DFT results

DFT (r2SCAN) gives Al on B's site next to C on B's site in h-BN [P63/mmc] (at the measured lattice, charge +1) (remark: such values missed their lab check) a ΔE$_B$(N 1s) w.r.t. perfect bulk (initial-state approx., 1 atom, 0.8 Å from defect center) of 1.51 eV, a ΔE$_B$(N 1s) w.r.t. perfect bulk (initial-state approx., 1 atom, 1.9 Å from defect center) of 2.47 eV, a ΔE$_B$(N 1s) w.r.t. perfect bulk (initial-state approx., 1 atom, 2.1 Å from defect center) of -0.33 eV, a ΔE$_B$(N 1s) w.r.t. perfect bulk (initial-state approx., 1 atom, 2.6 Å from defect center) of 2.43 eV, an initial-state N 1s BE shift vs. pristine bulk (one atom at 2.8 Å from the defect center, lower-valued of 2 distinct environments there) of -0.51 eV and a N 1s BE shift vs. defect-free bulk in the initial-state approximation (single atom 2.8 Å from the defect centre, higher-valued of 2 environments at this distance) of 2.19 eV.